At the HSE06 level, In2HfBr2I4 (space group C2/m) shows a ΔH_f of -1.0 eV/atom.
At the SevenNet-0 (machine-learned potential) level, Mg2LuSbO6 (space group R3) shows an elastic tensor component C44 of 81.64 GPa, an isotropic Poisson ratio (VRH) of 0.281, a longitudinal acoustic velocity (polycrystalline average) of 6.372 km/s, a polycrystalline shear wave velocity of 3.517 km/s and a Debye temperature derived from elastic moduli of 512.4 K.
According to PBEsol, RuNi2Al3 (space group P4/mmm) has a density ρ of 6.744 g cm⁻³, a ⟨d_NN⟩ of 2.509 Å, a unit-cell edge length a of 2.965 Å, a unit cell dimension c of 8.386 Å and an average distance from the Ni site to its 14 nearest neighbors of 2.678 Å.
At the MS2 level, NbVN2 (space group Fdd2) (remark: doubtful: it includes the strain energy of another functional's geometry) shows an energy relative to the ordered Imm2 structure of 6.441 meV per atom.
At the PBEsol level, Ti2NbMo5 (space group P4/mmm) shows a ΔH_f of -0.1 eV/atom.
According to HSE06, HfTiZr4Sn4 (space group P4/m) has a calculated band gap of 0.0 eV.
At the PBEsol level, Mg4Ag2Au4InHg (space group P2/m) shows a near-Fermi-level density of states (DOS, window half-width ≈ 0.4 eV) of 0.252 states/eV per atom.
According to HSEsol+SOC, Ti3Pt2NiGe3 (space group P3m1) has a m_e* of 1.50 m0.
According to SCAN+rVV10, ZrSn3SSe7 (space group Cm) (remark: doubtful: the gap is so narrow that the bands may be crossed or inverted) has a calculated band gap of 0.1 eV.
According to MS-PBEl, hexagonal ditungsten trinitride (uniaxially strained by +3.6% along [0001]) has a near-Fermi-level density of states (DOS, window half-width ≈ 0.2 eV) of 0.372 states/eV per atom.
At the PBEsol+DMFT level, Co3Pt (space group I4/mmm) (-1.5% uniaxial strain along [001]) shows a largest screened d-shell local moment in the paramagnetic phase of 0.902 μB, a largest equal-time local magnetic moment of any d shell of 1.669 μB and an effective mass enhancement of 2.338.
According to r²SCAN, Hf4ZrRh (space group P4/mmm) has a unit-cell edge length a of 3.223 Å, a unit cell dimension c of 11.93 Å, a density ρ of 12.17 g cm⁻³, a ⟨d_NN⟩ of 2.963 Å, a shortest center-to-vertex distance in the Rh coordination polyhedron of 2.806 Å and a longest center-to-vertex distance in the Rh coordination polyhedron of 2.806 Å.